Calculations on Mn2B2Si (Cmmm, No. 65) (-1.6% biaxial strain in the (001) plane) with DFT-HSE06 yield a mean atomic volume of 8.0 Å³/atom.